compound, space group, system, expt., method, result
BaTl₃, Pm3̄m, -, -, r2SCAN, density 9.44 g/cm³; energy above competing phases 93 meV/atom; cohesive energy 2.38 eV/atom; states at Fermi level 0.78 per eV per atom
BaRhPd, Imma, -, -, r2SCAN, density 9.22 g/cm³; energy above competing phases 24 meV/atom; cohesive energy 4.24 eV/atom; states at Fermi level 0.54 per eV per atom
monoclinic NaSbS2, C2/c, -, "NaSbS2 (β, NaCl type, high-temperature modification, Fm-3m): density 3.54 g/cm³ (directly measured, not X-ray density)", r2SCAN, density 3.56 g/cm³; energy above competing phases -55 meV/atom; cohesive energy 3.19 eV/atom
LaB₂C₄, Cmcm, -, -, r2SCAN, density 4.07 g/cm³; energy above competing phases 53 meV/atom; cohesive energy 6.99 eV/atom; states at Fermi level 0.24 per eV per atom
RbGaO₂, Cmce, non-spin-polarized, -, r2SCAN, density 4.45 g/cm³; cohesive energy 4.31 eV/atom
CsCuF₄, P4/mbm, non-spin-polarized, -, r²SCAN+rVV10, density 4.68 g/cm³; cohesive energy 3.64 eV/atom
NaTa2Nb2O6, P4/mmm, -, -, r²SCAN+rVV10, density 8.04 g/cm³; energy above competing phases 56 meV/atom; cohesive energy 6.92 eV/atom; states at Fermi level 0.19 per eV per atom
LaN, R3m, -, "LaN (Fm-3m): cohesive energy 289 kcal/mol (six-coordinate structure); LaN (cubic, Fm-3m): density 6.85 g/cm³ (theoretical (fully dense) density)", r²SCAN+rVV10, density 6.84 g/cm³; energy above competing phases -198 meV/atom; cohesive energy 6.10 eV/atom
YSeF, Pnma, -, -, r²SCAN+D4, density 4.84 g/cm³; energy above competing phases -3 meV/atom
SrMgSi, Pnma, -, -, r2SCAN, density 3.07 g/cm³; energy above competing phases 13 meV/atom; cohesive energy 3.19 eV/atom
ThAu₂Si₂, I4/mmm, -, -, r²SCAN+rVV10, density 11.95 g/cm³; energy above competing phases -4 meV/atom; cohesive energy 5.30 eV/atom; states at Fermi level 0.29 per eV per atom
KBa₂NbS₄F₂, P1̄, -, -, r²SCAN+rVV10, density 3.51 g/cm³; cohesive energy 5.00 eV/atom
(HF)₄(ClF), Cm, -, -, r²SCAN+D4, density 1.39 g/cm³
Ti₅MoCuGe, Pmm2, -, -, r2SCAN, density 6.35 g/cm³; energy above competing phases 82 meV/atom; cohesive energy 4.85 eV/atom; states at Fermi level 0.92 per eV per atom
TlSe-type TlInS₂, -, -, -, r²SCAN+rVV10, density 6.29 g/cm³; energy above competing phases 31 meV/atom; cohesive energy 3.47 eV/atom
Mg₆IrGe₂H₆, I4/mmm, -, -, r2SCAN, density 4.01 g/cm³; energy above competing phases 68 meV/atom; cohesive energy 2.93 eV/atom; states at Fermi level 0.16 per eV per atom
ThZn4, I4/mmm, -, -, r²SCAN+rVV10, density 8.99 g/cm³; energy above competing phases -37 meV/atom; cohesive energy 2.95 eV/atom; states at Fermi level 0.42 per eV per atom
Cu₂ZrCl₆, C2, -, -, r²SCAN+D4, density 3.49 g/cm³; energy above competing phases 11 meV/atom
K₂AgNbS₄, Fddd, -, -, r²SCAN+rVV10, density 3.14 g/cm³; energy above competing phases -5 meV/atom; cohesive energy 4.17 eV/atom
NaBaAlF₆, F4̄3m, -, -, r2SCAN, density 3.84 g/cm³; energy above competing phases 34 meV/atom; cohesive energy 5.14 eV/atom
MoB₄, P6₃/mmc, -, density 6.176 g/cm³, r2SCAN, density 5.62 g/cm³; cohesive energy 6.34 eV/atom; states at Fermi level 0.116 per eV per atom
AuIrTe₄, P3̄m1, -, -, r²SCAN+D4, density 9.97 g/cm³; energy above competing phases 114 meV/atom; states at Fermi level 0.63 per eV per atom
Pd₂Cu₃Zn₄In, R3̄m, -, -, r2SCAN, density 9.26 g/cm³; energy above competing phases 52 meV/atom; cohesive energy 3.07 eV/atom; states at Fermi level 0.27 per eV per atom
Li₂SrHfF₈, I4̄, -, -, r2SCAN, density 4.94 g/cm³; energy above competing phases 5 meV/atom; cohesive energy 5.38 eV/atom
RaSrSi, Pnma, -, -, LAK, density 4.92 g/cm³
KScOF₂, P4/mmm, -, -, r²SCAN+rVV10, density 3.28 g/cm³; energy above competing phases 104 meV/atom; cohesive energy 5.55 eV/atom
Pb₂HgS₂I₂, C2/m, -, -, r²SCAN+rVV10, density 6.93 g/cm³; energy above competing phases -2 meV/atom; cohesive energy 2.87 eV/atom
CsNbN₂, I4̄2d, -, -, r²SCAN+rVV10, density 5.05 g/cm³; energy above competing phases -225 meV/atom; cohesive energy 5.34 eV/atom
Hf₂PbC MAX phase, -, -, -, r2SCAN, density 13.32 g/cm³; energy above competing phases -40 meV/atom; cohesive energy 6.51 eV/atom; states at Fermi level 0.36 per eV per atom
Ba2HgAs2, Pmmn, -, -, r2SCAN, density 6.32 g/cm³; energy above competing phases -30 meV/atom; cohesive energy 3.14 eV/atom
CsIBrF, P4mm, -, -, r²SCAN+rVV10, density 4.27 g/cm³; energy above competing phases 51 meV/atom; cohesive energy 2.70 eV/atom
Li2MnAgB4, P-6m2, -, -, r²SCAN+rVV10, density 4.47 g/cm³; cohesive energy 4.64 eV/atom; states at Fermi level 0.211 per eV per atom